Calculated properties

| Compound | Space group | System | Method | Computed bandgap energy [eV] |
|---|---|---|---|---|
| tetragonal ZrTiCu | P4/nmm | (100)-oriented surface, 7.6 Å slab | HISS | 0.0 |
| orthorhombic La4SbSeS2 | Pmmm | - | N12 | 0.0 |
| tetragonal Zn5SeTe4 | I-4m2 | (100)-oriented surface, 4.2 Å slab | DFT-HSE06 | 2.8 |
| tetragonal Pb8Te | I4/mmm | (001)-oriented surface, 5.0 Å slab | HSEsol | 0.0 |
| orthorhombic Ba3SrO8 | Immm | - | DFT-PBEsol | 2.2 |
| hexagonal ScCuIn | P-62m | - | vdW-DF2 | 0.0 |
| orthorhombic ScSeCl | Pmmn | sheet, thickness of 2 layers | DFT (LDA) | 1.3 |
| tetragonal YAu2Ga2 | P4/nmm | (100)-oriented surface, 8.5 Å slab | HISS | 0.0 |